First-principles data

We ran r²SCANh on monoclinic LiCaFeAs₂ (P2/m) and found that its r2SCANh band gap is 1.16 eV and its ΔE_g (smallest vertical gap minus band gap, r²SCANh) is 0.04 eV.
We ran r²SCANh on rhombohedral CuCrSe₂ (R3m) and found that its r2SCANh band gap is 0.90 eV and its ΔE_g (smallest vertical gap minus band gap, r²SCANh) is 0.64 eV.
We ran r²SCANh on rhombohedral Sc₂Cr₂Se₃S₃ (R3) and found that its r2SCANh band gap is 1.14 eV and its ΔE_g (smallest vertical gap minus band gap, r²SCANh) is 0.30 eV.
When NiCr2Se3S (Cm) is calculated with r²SCANh, the r2SCANh band gap is 1.09 eV and the ΔE_g (smallest vertical gap minus band gap, r²SCANh) is 0.00 eV.
We ran r²SCANh on monoclinic LiCaFeN₂ (C2/m) and found that its r2SCANh band gap is 1.77 eV and its ΔE_g (smallest vertical gap minus band gap, r²SCANh) is 0.08 eV.
Experimentally, Bi2S3 (Pnma) has a band gap of 1.25 eV (orthorhombic). When bismuthinite (Bi₂S₃) is calculated with r²SCANh, the r2SCANh band gap is 2.07 eV.
When monoclinic LiSr₂Fe₂N₃ (C2/c) is calculated with r²SCANh, the r2SCANh band gap is 1.37 eV and the ΔE_g (smallest vertical gap minus band gap, r²SCANh) is 0.18 eV.
When monoclinic VOBrCl (C2) is calculated with r²SCANh, the r2SCANh band gap is 2.62 eV and the ΔE_g (smallest vertical gap minus band gap, r²SCANh) is 0.00 eV.
When AgFeSe2 (I-42d) is measured, the band gap is 0.23 eV (chalcopyrite). When chalcopyrite AgFeSe₂ (I4̄2d) is calculated with r²SCANh, the r2SCANh band gap is 1.49 eV and the ΔE_g (smallest vertical gap minus band gap, r²SCANh) is 0.19 eV.